First-principles data

Crystal  System  Theory  Remark  Closest-contact distance between adsorbate H and surface O atoms not bonded to each other [Å]  Largest C-H bond length change upon adsorption [Å]
CH4 adsorbed on amorphous SiO2 with 4.1 Si-CH3 per nm²  coverage 0.69 per nm², intact  r²SCAN+rVV10  one small patch, and a learned potential made the glass  2.81  0.002